Simulation summary

With DFT (LDA), we obtain for Cs2MgAsI [Ima2] a formation enthalpy of -0.94 eV per atom.